crystal  space group  case  method  remark  conduction-band effective mass [m₀]
YCa2SbO6  Fm-3m, #225  -  BLYP  -  0.38
lithium oxide  Pnma, #62  uniaxially strained by +0.75% along [001]  PBEsol+D3(BJ)  doubtful: the differences between the cells may be largely numerical noise or rounding  0.76
tetragonal SrSnO3  I4/mcm  -1.5% biaxial strain in the (001) plane  HSE06  -  0.30
Al2GaAs3  P3m1, #156  -  HSE06  -  0.33